Crystal & Case & Theory & Remark & Result \\
\hline
IrCp adsorbed on Ir(111) precovered with 5.8 O per nm² & 1.03 nm² surface supercell & r2SCAN+rVV10//rev-vdW-DF2 & the same calculation in rev-vdW-DF2 missed its lab check on clean surfaces & formation energy (against Ir(s), CH4(g) and H2(g)) 5.65 eV; change in adsorption energy from the clean surface (positive if weaker) 0.25 eV \\
CN on the (0001) surface of ruthenium precovered with 3.9 nitrogen atoms per nm² & 1.02 nm² surface supercell & RPBE//rev-vdW-DF2 & the same calculation in rev-vdW-DF2 missed its lab check on clean surfaces; the search may have missed a lower arrangement of the layer & formation energy (against CH4(g), NH3(g) and H2(g)) 2.89 eV; change in adsorption energy from the clean surface (positive if weaker) 0.59 eV \\